r2SCAN+rVV10 predicts that TaMnFeSn in F-43m has a volume per atom of 14.0 Å³ per atom. MACE-MPA-0 (machine-learned potential) gives Mg2Ni3In in P63/mmc an E_f of -0.17 eV/atom. DFT (r2SCAN) predicts that a neutral Sc vacancy (next to 6 Cu, 2 Mg and 6 Sc) in MgSc6Cu5 in Cmmm (36-atom cell) has an average outward displacement of the defect's nearest neighbors of -0.169 angstrom and a largest host-atom relaxation distance of 2.690 angstrom. Measurements on Pd (Fm-3m) find a work function of 5.22 eV (polycrystal, photoelectric effect). OFR2 predicts that the (311) facet of Pd (10.5 Å thick film) has a WF of 4.88 eV. hybrid DFT (HSE06) predicts that the (110) facet of IrPtSi in F-43m (8.0 Å thick film) has a density of states N(E) averaged over approximately EF ± 0.2 eV of 0.384 states/eV per atom. DFT-PBEsol predicts that Cu2Ni3Pd2 in Cm has a total magnetic moment per atom of 0.29 μ_B/atom. DFT (LDA) predicts that RhSb3S8 in R-3m has a density of states N(E) averaged over approximately EF ± 0.4 eV of 0.424 states/eV per atom. SCAN predicts that Ba4HfZrO8 in Cmmm (remark: doubtful: it includes the strain energy of another functional's geometry) has an E_f of -3.50 eV/atom. DFT (r2SCAN) gives the (100) facet of Ba2InO3F in P4/nmm (10.4 Å thick film) an average distance from each atom to its closest neighbor of 2.302 angstrom, a separation of the film's two opposite outermost atomic planes of 8.595 angstrom and a minimum atomic pair distance r_min of 2.058 angstrom. hybrid DFT (HSE06) predicts that Zr2IrCo in Cmcm has a volume per atom of 17.3 Å³ per atom. MACE-MPA-0 (machine-learned potential) gives Ba2AuP in R-3m a stiffness matrix element C44 of 11.88 GPa, a VRH Poisson's ratio of 0.329, an aggregate compressional wave velocity VP of 2.542 km/s, a polycrystalline transverse sound velocity of 1.282 km/s and an elastic-constant Debye temperature TD of 127.8 K. DFT (r2SCAN) predicts that Sn(In) in Y4InS2 in P21/m (1 of 4 replaced) has an energy of substitution of -0.48 eV. SevenNet-0 (machine-learned potential) gives Al2AsSb in Fdd2 a volume per atom of 26.5 Å³ per atom. DFT-PBEsol gives CoPt3Cu8Al2 in Pm a mean Pt–neighbor distance (12 nearest neighbors) of 2.683 angstrom and a mean Co–neighbor distance (12 nearest neighbors) of 2.668 angstrom. hybrid DFT (HSE06) gives Co4IrPtPd2Si4 in I-42m (remark: doubtful: it includes the strain energy of another functional's geometry) an E_f of -0.32 eV/atom. EV93 predicts that V(Al)[0] (next to 6 Al, 7 Cu and 1 Zr) in ZrCu7Al5 in C2 (26-atom supercell) has a density of states N(E) averaged over approximately EF ± 0.4 eV of 0.379 states/eV per atom.